{"compound": "monoclinic Am1 F1 Mo2 O7", "space_group": "P2/c, #13", "method": "DFT-r2SCAN", "magnetic moment [μB per atom]": 0.00}
{"compound": "trigonal F6 K2 Mo1", "space_group": "P3̄m1, #164", "method": "r2SCAN+U", "electron effective mass mn* (density of states) [m₀]": 5.1, "CB effective density of states at 300 K [cm⁻³]": 2.9e+20, "energy offset of the next same-spin conduction band [eV]": 3.51, "energy of the opposite-spin conduction band minimum above the CBM [eV]": 1.04, "effective mass of a hole (m*h) [m₀]": 9.9, "density-of-states mass md* for holes [m₀]": 9.2}